First-principles data

| compound | symmetry | theory | result |
|---|---|---|---|
| ordered AlSe0.5S0.5 | P2/m, #10 | HSE06 | calculated smallest direct gap 2.566 eV; hole mass (harmonic mean over directions) 0.805 m_e |
| HfBi2SrO6 | R3, #146 | HSE06 | calculated band gap 4.3 eV |